formula  symmetry  theory  result
Mg4InPSe4  P6_3mc  r²SCAN+rVV10  volume per atom 26.0 A^3/atom
zinc nickel zirconium oxide ZnNiZrO5  P2_12_12_1  r²SCAN+U  maximum local magnetic moment 1.09 μ_B; J_s 0.14 T; energetic preference for ferromagnetism over the lowest-lying alternative ordering 1 meV per magnetic atom
MnGa(AsO4)2  I-4  hybrid DFT (HSE06)  formation energy -1.51 eV/atom
zinc tin molybdenum oxide ZnSnMo2O6  R3  r²SCAN+U  net magnetic moment μ 0.00 μ_B/atom